Simulation summary

crystal, system, theory, length of the new Si-Si bond in the product [Å]
"Si(100)-2×1:H, with a single H on every dimer atom", "reaction Si-H* + SiH3Cl → Si-SiH2Cl* + H2, supercell area of 1.18 nm²", r2SCAN+rVV10, 2.34